Calculated properties

[DFT (r2SCAN)] Y4Al3Sn (space group Pmm2): resistivity times mean free path along worst axis = 60.7 ×10⁻¹⁶ Ω m², spin polarisation of current = 32 %
[DFT (r2SCAN)] rhombohedral BaPb3 (space group R-3m): resistivity times mean free path along worst axis = 34.5 ×10⁻¹⁶ Ω m²
[r²SCAN+rVV10] tetragonal SrRhSn (space group P4/nmm): resistivity times mean free path along worst axis = 24.5 ×10⁻¹⁶ Ω m²
[DFT (r2SCAN)] monoclinic MgNiIr2 (space group Cm): resistivity times mean free path along worst axis = 18.0 ×10⁻¹⁶ Ω m²